Calculated properties

According to r2SCAN, monoclinic ordered Cu2NiSi0.5Ge0.5O5 (Cm) has a shortest Ni–neighbor distance in the first coordination shell of 2.016 Å and a distance from Ni to its farthest first-shell neighbor of 2.173 Å. According to r2SCAN, monoclinic Ca8Ni3Pt (Pm) has a shortest Ni–neighbor distance in the first coordination shell of 2.344 Å and a distance from Ni to its farthest first-shell neighbor of 2.531 Å.